Computed values

- W<sub>3</sub>Y<sub>2</sub>O<sub>12</sub> (C2/c, #15): r²SCAN computed least direct gap 4.25 eV
- PrBiHf2O7 (Cc): HSE (remark: 4f levels left out) computed least direct gap 4.96 eV
- BaEuF4 (R-3m): HSE computed least direct gap 2.65 eV
- WCs<sub>2</sub>O<sub>4</sub> (Pnma, #62): r²SCAN computed least direct gap 5.53 eV
- SnPbSr<sub>2</sub>O<sub>6</sub> (P2<sub>1</sub>/c, #14): HSE computed least direct gap 2.38 eV, density 7.15 g/cm³, energy above competing phases 7 meV/atom
- Hf<sub>4</sub>Rb<sub>4</sub>Ge<sub>3</sub>O<sub>16</sub> (P-4, #81): r²SCANh computed least direct gap 4.81 eV, density 4.42 g/cm³, energy above competing phases 40 meV/atom
- PSe (P2<sub>1</sub>/c, #14): HSE computed least direct gap 2.97 eV
- AlBO3 (P6322): HSE computed least direct gap 5.93 eV
- BAsO3 (R3): HSE computed least direct gap 6.16 eV, computed band gap with spin-orbit coupling 5.43 eV
- Ir2OsTe6 (Pnma): r²SCAN computed least direct gap 0.44 eV
- Pd<sub>2</sub>MnF<sub>6</sub> (C2/m, #12): r²SCANh computed least direct gap 2.16 eV, density 5.13 g/cm³, energy above competing phases 50 meV/atom
- CoBiSe (P2<sub>1</sub>3, #198): HSE computed least direct gap 0.93 eV